When a (11-20)-oriented surface of trigonal In2Al2P3As (P3m1) (8.1 Å film) is calculated with HSE06, the E_vac − E_CBM is 3.5 eV.